First-principles data

La3Bi6SbAs2 in C2/m, +0.5% biaxial strain in the (010) plane by r²SCAN => DOS within ~0.4 eV of E<sub>F</sub> 0.552 states/eV per atom, strain energy per atom 0.519 meV/atom, mean biaxial stress (tension positive) 0.555 GPa
CaMgAu<sub>2</sub> in #123 by SCAN => DOS within ~0.4 eV of E<sub>F</sub> 0.372 states/eV per atom
ZrNb in #74 by r2SCAN+D3(BJ) => DOS within ~0.4 eV of E<sub>F</sub> 1.556 states/eV per atom
Mg<sub>3</sub>LaAl<sub>8</sub> in #156 by r²SCAN => DOS within ~0.4 eV of E<sub>F</sub> 0.389 states/eV per atom
Ca4Pd4ZnAg in C2/m by r2SCAN+D3(BJ) => DOS within ~0.4 eV of E<sub>F</sub> 0.359 states/eV per atom, alloy formation enthalpy from the Immm parent compounds Ca<sub>2</sub>Pd<sub>2</sub>Zn and Ca<sub>2</sub>Pd<sub>2</sub>Ag -5.161 meV/atom
Hf3ZrRu4Sb4 in P-43m by LDA => DOS within ~0.4 eV of E<sub>F</sub> 1.034 states/eV per atom, alloy formation enthalpy from the F-43m parent compounds HfRuSb and ZrRuSb -0.320 meV/atom
Ca<sub>6</sub>AlPbO<sub>2</sub> in #225 by LDA => DOS within ~0.4 eV of E<sub>F</sub> 0.534 states/eV per atom, polycrystalline shear modulus in the Voigt-Reuss-Hill approximation 37.12 GPa, Young's modulus (Voigt–Reuss–Hill average) 91.82 GPa, highest zone-center phonon frequency of the computed cell 348.2 1/cm, Poisson's ratio (Voigt–Reuss–Hill average) 0.237, v<sub>L</sub> (polycrystal) 5.231 km s⁻¹
Li<sub>2</sub>HfZn<sub>2</sub>In in #139 by r2SCAN+SOC => DOS within ~0.4 eV of E<sub>F</sub> 0.396 states/eV per atom
Zr<sub>4</sub>Si<sub>3</sub>Ge<sub>5</sub> in #8 by GGA-PBEsol => DOS within ~0.4 eV of E<sub>F</sub> 0.308 states/eV per atom, polycrystalline shear modulus in the Voigt-Reuss-Hill approximation 88.57 GPa, Young's modulus (Voigt–Reuss–Hill average) 215.1 GPa, highest zone-center phonon frequency of the computed cell 367.1 1/cm, alloy formation enthalpy from the Cmcm parent compounds ZrSi<sub>2</sub> and ZrGe<sub>2</sub> 14.44 meV/atom, Poisson's ratio (Voigt–Reuss–Hill average) 0.214
L10 PtMn, +1.5% biaxial strain in the (110) plane by LDA (VWN) => DOS within ~0.4 eV of E<sub>F</sub> 0.625 states/eV per atom, highest spin moment of any atom 3.585 μB [experiment: unstrained PtMn (P4/mmm): ordered moment 4.3 μB (for Mn, atomically ordered)]
Hf<sub>2</sub>SnTe<sub>3</sub>H<sub>6</sub> in #8 by HISS+SOC => DOS within ~0.4 eV of E<sub>F</sub> 0.273 states/eV per atom
MgHfZrPd in P4mm by SOGGA => DOS within ~0.4 eV of E<sub>F</sub> 0.582 states/eV per atom
Sn<sub>2</sub>SiGe<sub>2</sub> in #44 by HSE => DOS within ~0.4 eV of E<sub>F</sub> 0.034 states/eV per atom, alloy formation enthalpy from the Imm2 parent compounds Sn<sub>2</sub>Si<sub>3</sub> and Sn<sub>2</sub>Ge<sub>3</sub> 2.841 meV/atom
MoWN in #59 by GGA-PBEsol => DOS within ~0.4 eV of E<sub>F</sub> 0.361 states/eV per atom, highest zone-center phonon frequency of the computed cell 592.6 1/cm, alloy formation enthalpy from the Pmmn parent compounds Mo<sub>2</sub>N and W<sub>2</sub>N 8.318 meV/atom
ZrMo2Se8 in C2/m by r2SCAN+D3(BJ) => DOS within ~0.4 eV of E<sub>F</sub> 0.504 states/eV per atom
AuAg<sub>2</sub> in #12 by r2SCAN+D3(BJ)+SOC => DOS within ~0.4 eV of E<sub>F</sub> 0.240 states/eV per atom